{"formula": "L21 HfAu2In", "case": "Pb_In defect, substituted fraction x = 1/8", "xc": "HSE06 hybrid DFT", "ΔE_sub [eV]": 1.38}
{"formula": "Ba2NiAuAs2", "sg": "P-6m2", "case": "neutral Va_Ni defect, 24 atoms per supercell, pure elements as reference", "xc": "DFT (PBEsol)", "E_form [eV]": -0.13}
{"formula": "AgZnAsO4", "sg": "I-4", "xc": "r2SCAN meta-GGA", "CBM effective mass [m₀]": 0.35}
{"formula": "MnIr2Co", "sg": "I-4m2", "case": "(100) surface, 5.5 Å film", "xc": "r2SCAN meta-GGA", "magnetization M [μB/atom]": 1.45}
{"formula": "Y2RhGa6", "sg": "P-3", "case": "neutral N_i defect, 27 atoms per supercell, pure elements as reference", "xc": "rMS-RPBEl", "remark": "doubtful: it includes the strain energy of another functional's geometry", "E_form [eV]": 0.72}
{"formula": "Zr3Co2In3", "sg": "P31m", "case": "neutral In_i defect, 24 atoms per supercell, pure elements as reference", "xc": "HSE06 hybrid DFT", "remark": "doubtful: it includes the strain energy of another functional's geometry", "E_form [eV]": 2.92}
{"formula": "Zr3Hf2TiPd6", "sg": "Cmmm", "xc": "r2SCAN meta-GGA", "D(E) averaged from about 0.4 eV below to about 0.4 eV above E_F [states/eV per atom]": 0.891, "mixing energy relative to ZrTiPd2 and ZrHfPd2 in the P4/mmm structure [meV per atom]": 2.439}
{"formula": "MgTiCuIn", "sg": "P4mm", "case": "(110) facet, film thickness 8.5 Å", "xc": "BEEF-vdW", "D(E) averaged from about 0.2 eV below to about 0.2 eV above E_F [states/eV per atom]": 0.960}